Simulation summary

formula; space group; method; result
Al2Ge3As4; P-3m1; hybrid DFT (HSE06); "density 4.52 g/cm^3; energy above the lowest-energy combination of other phases 235 meV per atom"
WMo3O6; R3; r2SCAN+U; "density 7.84 g/cm^3; energy above the lowest-energy combination of other phases 84 meV per atom"
TlCuZn2O4; I-42m; DFT (r2SCAN); "density 7.24 g/cm^3; cohesive energy of the solid 3.55 eV per atom; electronic DOS g(E_F) 0.332 per eV per atom"
ZnIn(AsO4)F2; Pna21; DFT (r2SCAN); "density 5.35 g/cm^3; energy above the lowest-energy combination of other phases 6 meV per atom; cohesive energy of the solid 4.14 eV per atom"